At the r2SCAN meta-GGA level, Nb8Sn (I4/mmm) shows a bulk modulus K of 167 GPa.
At the r2SCAN meta-GGA level, double perovskite La2MgTiO6 shows a bulk modulus K of 158 GPa.
According to r2SCAN meta-GGA, Zr3Cu4Si2 (P-62m) has a bulk modulus K of 150 GPa.
According to r²SCAN+rVV10, C4H6CuO5 (Pmn21) has a bulk modulus K of 22 GPa.
According to r2SCAN meta-GGA, Ta2Ga3Al (C2/m) has a bulk modulus K of 129 GPa.
At the r2SCAN meta-GGA level, LuRhAl (Pnma) shows a bulk modulus K of 124 GPa.
According to r2SCAN meta-GGA, TiRh4Zn3 (I4/mmm) has a bulk modulus K of 204 GPa.
According to r2SCAN meta-GGA, CoRhPt6 (P4/mmm) has a bulk modulus K of 246 GPa.
According to r2SCAN meta-GGA, Zr7Te (Fm-3m) has a bulk modulus K of 96 GPa.
At the r²SCAN+U level, CuCoV2O7 (P1) shows a bulk modulus K of 96 GPa.
According to r²SCAN+rVV10, LaPtSb (F-43m) has a bulk modulus K of 96 GPa.
According to r2SCAN meta-GGA, Hf6CN2 (P-31m) has a bulk modulus K of 172 GPa.
At the r2SCAN meta-GGA level, HfSn2 (P6222) shows a bulk modulus K of 102 GPa.
According to r2SCAN meta-GGA, Ca2Pd6As (C2/m) has a bulk modulus K of 113 GPa.
According to r2SCAN meta-GGA, Zn3GaB6PO12 (R3m) has a bulk modulus K of 198 GPa.
According to r2SCAN meta-GGA, scheelite-type NaLaMo2O8 (I-4) has a bulk modulus K of 71 GPa.
According to r2SCAN meta-GGA, La2Rh3IrGe4 (P-4m2) has a bulk modulus K of 145 GPa.
According to r2SCAN meta-GGA, Ba3ScAl2O8 (C2/m) has a bulk modulus K of 104 GPa.
According to r2SCAN meta-GGA, Cu3Si (P63/mmc) has a bulk modulus K of 165 GPa.
According to r2SCAN meta-GGA, Bi3ReO8 (I213) has a bulk modulus K of 42 GPa.
At the r2SCAN meta-GGA level, YMg3Rh (P21/m) shows a bulk modulus K of 56 GPa.
According to r2SCAN meta-GGA, HoPtAs (P63/mmc) has a bulk modulus K of 126 GPa.
At the r2SCAN meta-GGA level, Ta2W (I4/mmm) shows a bulk modulus K of 234 GPa.
At the r2SCAN meta-GGA level, Sc4Rh (I4/m) shows a bulk modulus K of 69 GPa.